Calculated properties

[DFT-r2SCAN] Au2CuIn (space group I-4m2): optical absorption per unit volume of a small spherical particle in water between 400 and 700 nm = 18 μm²/μm³, optical absorption per unit volume of a small spherical particle in water between 700 and 1350 nm = 2.4 μm²/μm³
[DFT-r2SCAN] tetragonal Hf6MoPt (space group I4/mmm, no. 139): optical absorption per unit volume of a small spherical particle in water between 400 and 700 nm = 13 μm²/μm³, optical absorption per unit volume of a small spherical particle in water between 700 and 1350 nm = 5.7 μm²/μm³
[r2SCAN+rVV10] cubic Ba6Pb2NF (space group Fm-3m, no. 225): optical absorption per unit volume of a small spherical particle in water between 400 and 700 nm = 16 μm²/μm³, optical absorption per unit volume of a small spherical particle in water between 700 and 1350 nm = 5.4 μm²/μm³
[DFT-r2SCAN] tetragonal Ca2Pt3Al4Si (space group P-4m2, no. 115): optical absorption per unit volume of a small spherical particle in water between 400 and 700 nm = 24 μm²/μm³, optical absorption per unit volume of a small spherical particle in water between 700 and 1350 nm = 4.8 μm²/μm³
[DFT-r2SCAN] BaMgSn (space group P4/nmm): optical absorption per unit volume of a small spherical particle in water between 400 and 700 nm = 12 μm²/μm³, optical absorption per unit volume of a small spherical particle in water between 700 and 1350 nm = 1.9 μm²/μm³
[DFT-r2SCAN] VRu2Pd (space group P4/mmm): optical absorption per unit volume of a small spherical particle in water between 400 and 700 nm = 6.3 μm²/μm³, optical absorption per unit volume of a small spherical particle in water between 700 and 1350 nm = 2.3 μm²/μm³
[DFT-r2SCAN] Pd5SbAs (space group P4/mmm): optical absorption per unit volume of a small spherical particle in water between 400 and 700 nm = 18 μm²/μm³, optical absorption per unit volume of a small spherical particle in water between 700 and 1350 nm = 6.3 μm²/μm³
[DFT-r2SCAN] Sc4MgZn3 (space group R-3m): optical absorption per unit volume of a small spherical particle in water between 400 and 700 nm = 18 μm²/μm³, optical absorption per unit volume of a small spherical particle in water between 700 and 1350 nm = 6.4 μm²/μm³
[DFT-r2SCAN] rhombohedral Pt2Ge3 (space group R-3c, no. 167): optical absorption per unit volume of a small spherical particle in water between 400 and 700 nm = 14 μm²/μm³, optical absorption per unit volume of a small spherical particle in water between 700 and 1350 nm = 4.5 μm²/μm³
[DFT-r2SCAN] monoclinic La2Pt2Ga (space group C2/c, no. 15): optical absorption per unit volume of a small spherical particle in water between 400 and 700 nm = 19 μm²/μm³, optical absorption per unit volume of a small spherical particle in water between 700 and 1350 nm = 4.6 μm²/μm³
[DFT-r2SCAN] orthorhombic La2Pd3Al2 (space group Cmcm, no. 63): optical absorption per unit volume of a small spherical particle in water between 400 and 700 nm = 17 μm²/μm³, optical absorption per unit volume of a small spherical particle in water between 700 and 1350 nm = 6.1 μm²/μm³
[DFT-r2SCAN] LaAu2Ga (space group P63/mmc): optical absorption per unit volume of a small spherical particle in water between 400 and 700 nm = 23 μm²/μm³, optical absorption per unit volume of a small spherical particle in water between 700 and 1350 nm = 7.9 μm²/μm³
[DFT-r2SCAN] cubic ZrRuPtZn (space group F-43m, no. 216): optical absorption per unit volume of a small spherical particle in water between 400 and 700 nm = 11 μm²/μm³, optical absorption per unit volume of a small spherical particle in water between 700 and 1350 nm = 4.3 μm²/μm³
[DFT-r2SCAN] tetragonal MgZr2Pd3 (space group P4/mmm, no. 123): optical absorption per unit volume of a small spherical particle in water between 400 and 700 nm = 27 μm²/μm³, optical absorption per unit volume of a small spherical particle in water between 700 and 1350 nm = 4.5 μm²/μm³
[DFT-r2SCAN] orthorhombic Gd2Co2Hg (space group Cmmm, no. 65): optical absorption per unit volume of a small spherical particle in water between 400 and 700 nm = 18 μm²/μm³, optical absorption per unit volume of a small spherical particle in water between 700 and 1350 nm = 6.6 μm²/μm³
[DFT-r2SCAN] hexagonal NiPdAs (space group P-62m, no. 189): optical absorption per unit volume of a small spherical particle in water between 400 and 700 nm = 17 μm²/μm³, optical absorption per unit volume of a small spherical particle in water between 700 and 1350 nm = 6.1 μm²/μm³
[DFT-r2SCAN] tetragonal MgAl (space group I4_1/a, no. 88): optical absorption per unit volume of a small spherical particle in water between 400 and 700 nm = 6.1 μm²/μm³, optical absorption per unit volume of a small spherical particle in water between 700 and 1350 nm = 2.3 μm²/μm³
[DFT-r2SCAN] orthorhombic TaAl2 (space group Pnma, no. 62): optical absorption per unit volume of a small spherical particle in water between 400 and 700 nm = 12 μm²/μm³, optical absorption per unit volume of a small spherical particle in water between 700 and 1350 nm = 4.8 μm²/μm³
[DFT-r2SCAN] MoRh5Ga4 (space group P4/mmm): optical absorption per unit volume of a small spherical particle in water between 400 and 700 nm = 13 μm²/μm³, optical absorption per unit volume of a small spherical particle in water between 700 and 1350 nm = 4.6 μm²/μm³
[r2SCAN+rVV10] trigonal Ra2SrN2 (space group P-3m1, no. 164): optical absorption per unit volume of a small spherical particle in water between 400 and 700 nm = 14 μm²/μm³, optical absorption per unit volume of a small spherical particle in water between 700 and 1350 nm = 4.5 μm²/μm³
[DFT-r2SCAN] monoclinic Mg5Ga5Al2 (space group C2/m, no. 12): optical absorption per unit volume of a small spherical particle in water between 400 and 700 nm = 6.8 μm²/μm³, optical absorption per unit volume of a small spherical particle in water between 700 and 1350 nm = 2.3 μm²/μm³
[DFT-r2SCAN] Mg2PtSi2 (space group P4/mbm): optical absorption per unit volume of a small spherical particle in water between 400 and 700 nm = 16 μm²/μm³, optical absorption per unit volume of a small spherical particle in water between 700 and 1350 nm = 4.1 μm²/μm³
[DFT-r2SCAN] hexagonal Sr2Rh12Si7 (space group P-6, no. 174): optical absorption per unit volume of a small spherical particle in water between 400 and 700 nm = 16 μm²/μm³, optical absorption per unit volume of a small spherical particle in water between 700 and 1350 nm = 4.7 μm²/μm³
[r2SCAN+rVV10] rhombohedral Y8ZnP3Te4 (space group R-3m, no. 166): optical absorption per unit volume of a small spherical particle in water between 400 and 700 nm = 13 μm²/μm³, optical absorption per unit volume of a small spherical particle in water between 700 and 1350 nm = 14 μm²/μm³
[DFT-r2SCAN] tetragonal Cu2FeAl (space group P4/mmm, no. 123): optical absorption per unit volume of a small spherical particle in water between 400 and 700 nm = 16 μm²/μm³, optical absorption per unit volume of a small spherical particle in water between 700 and 1350 nm = 3.8 μm²/μm³
[DFT-r2SCAN] tetragonal CaCo2SiP (space group I4mm, no. 107): optical absorption per unit volume of a small spherical particle in water between 400 and 700 nm = 17 μm²/μm³, optical absorption per unit volume of a small spherical particle in water between 700 and 1350 nm = 8.3 μm²/μm³
[r2SCAN+rVV10] Bi3Sb (space group R3m): optical absorption per unit volume of a small spherical particle in water between 400 and 700 nm = 6.8 μm²/μm³, optical absorption per unit volume of a small spherical particle in water between 700 and 1350 nm = 2.0 μm²/μm³
[DFT-r2SCAN] rhombohedral BaSr3Al8 (space group R3m, no. 160): optical absorption per unit volume of a small spherical particle in water between 400 and 700 nm = 18 μm²/μm³, optical absorption per unit volume of a small spherical particle in water between 700 and 1350 nm = 5.0 μm²/μm³
[DFT-r2SCAN] hexagonal ErAgGe (space group P-62m, no. 189): optical absorption per unit volume of a small spherical particle in water between 400 and 700 nm = 11 μm²/μm³, optical absorption per unit volume of a small spherical particle in water between 700 and 1350 nm = 3.7 μm²/μm³
[DFT-r2SCAN] TaNi2Ir (space group Amm2): optical absorption per unit volume of a small spherical particle in water between 400 and 700 nm = 8.3 μm²/μm³, optical absorption per unit volume of a small spherical particle in water between 700 and 1350 nm = 2.8 μm²/μm³
[r2SCAN+rVV10] monoclinic La4BiPTe2 (space group P2/m, no. 10): optical absorption per unit volume of a small spherical particle in water between 400 and 700 nm = 9.3 μm²/μm³, optical absorption per unit volume of a small spherical particle in water between 700 and 1350 nm = 13 μm²/μm³
[DFT-r2SCAN] orthorhombic Y3Pd3Ga8 (space group Immm, no. 71): optical absorption per unit volume of a small spherical particle in water between 400 and 700 nm = 12 μm²/μm³, optical absorption per unit volume of a small spherical particle in water between 700 and 1350 nm = 3.6 μm²/μm³